Q: What does DFT (r2SCAN) give for substitutional tantalum on the niobium site (site 2 of 3) in WNb$_3$ (Pmmm) (under -0.8% of biaxial strain in the (100) plane ({110} on the underlying cubic axes), 1 in 24)?
A: The density of states within about 0.4 eV of the Fermi level is 0.974 states/eV per atom.

Q: What does DFT (PBEsol) give for ordered Hf$_{1.75}$Ti$_{0.25}$CN (Pmm2)?
A: The density of states within about 0.4 eV of the Fermi level is 0.192 states/eV per atom.

Q: What does DFT (r2SCAN) give for a neutral lanthanum antisite on the zinc site in La$_2$Pd$_2$ZnSn (Pc) (24-atom cell)?
A: The density of states within about 0.4 eV of the Fermi level is 0.616 states/eV per atom.

Q: What does rSCAN give for substitutional calcium on the barium site in BaCuRuAs$_2$ (I$\bar{4}$m2) (1 in 5)?
A: The density of states within about 0.4 eV of the Fermi level is 0.713 states/eV per atom.